1. a-SiO2 with a surface OH coverage of 4.1 per nm², reaction O-H* + Hf(NMe2)4 → O-Hf(NMe2)3* + HNMe2 (Hf(NMe2)4 = tetrakis(dimethylamido)hafnium) at a full inhibitor layer of methanesulfonic acid (bound by MeSO3H + OH* → CH3SO3* + H2O; 3.4 per nm²), less one molecule per cell,, at a gas pressure of 10 Pa, in a 1.45 nm² simulation cell: transition-state theory on ωB97M-V//r2SCAN+rVV10 (remark: not checked against measurements; an unconfirmed saddle; one patch of a glass that a learned potential made; the slab has a lower form; with estimated vibrations) log10 of the backward rate constant (s⁻¹) at 250 °C 9.5, log10 of the reaction probability at 250 °C -1.9
2. gas-phase dissociative ionization e⁻ + Hf(NMe2)2(OH) → Hf(NMe2)(OH)⁺ + NMe2 + 2 e⁻: r2SCAN-D4//ωB97X-D3(BJ) (remark: not checked against measurements) thermodynamic energy threshold E_thr at 0 K 9.66 eV